According to rev-vdW-DF2, BaK$_3$Se$_2$I in No. 123 (remark: without LO-TO splitting) has a highest optical phonon frequency at Γ of 154 cm^-1.
At the DFT (PBE) level, ZrTaCN in No. 156 (+2.4% axial strain along [1$\bar{1}$00] at fixed cross-section) shows a D(E) averaged from about 0.2 eV below to about 0.2 eV above E$_F$ of 0.750 states/eV per atom, a Fermi velocity averaged over the Fermi surface of 2.873 10⁵ m/s, an E(ε) − E(0) of 9.522 meV per atom and a stress along the uniaxial loading direction (positive for tension) of 10.50 GPa.
At the DFT (LDA) level, SnSc2Te4 in R-3m shows a C44 of 16.03 GPa and a Hill-averaged Poisson ratio of 0.265.
According to DFT (PBEsol), PrN in Fm-3m (+1% biaxial strain in the (001) plane) has a D(E) averaged from about 0.2 eV below to about 0.2 eV above E$_F$ of 3.443 states/eV per atom, a Fermi velocity averaged over the Fermi surface of 0.601 10⁵ m/s, a spin polarisation in the vicinity of the Fermi level of 93.72 %, a largest local spin magnetic moment μ$_{spin}$ of 1.695 Bohr magnetons, an E(ε) − E(0) of 2.440 meV per atom and an average in-plane normal stress (+ tensile, − compressive) of 2.732 GPa.
At the DFT (PBEsol) level, Ge$_5$SnN$_8$ in No. 6 shows an electron effective mass of 0.21 mₑ.
At the WC level, Sn$_4$Ag$_2$HfCa in No. 123 shows a computed band gap of 0.0 eV.
According to hybrid DFT (HSE06), Sn$_3$SiO$_8$ in No. 12 has a computed min. direct gap of 2.820 eV.
At the MACE-MPA-0 (machine-learned potential) level, ZrGeO4 in Pmmm shows an E$_{form}$ of -2.5 eV atom⁻¹.
At the GFN1-xTB (tight binding) level, AlGa$_2$P$_3$ in No. 8 (ordered, space group Cm, 44% unlike pairs) shows an average volume per atom of 22 Å3/atom.
At the rigid-ion Morse (force field) level, SnMgO$_3$ in No. 148 (fixed MgTiO$_3$ cell) shows a frequency of the lowest Γ-point optical mode (negative values denote imaginary frequencies) of 180.4 cm^-1.
According to DFT (PBEsol), L12 Au$_3$Pt (uniaxial [111] strain of +1%) has a computed band gap of 0.0 eV.
According to DFT (PBEsol), MnSrSbF in No. 129 (uniaxial [001] strain of +1.5%) has a lattice parameter along the a axis of 4.189 Å, a c-axis length of 9.508 Å, a mass density of 5.641 g/cm3, a mean nearest-neighbour (NN) spacing of 2.574 Å, a shortest Mn–neighbor distance in the first coordination shell of 2.657 Å and a longest Mn bond length in the first coordination shell of 2.962 Å.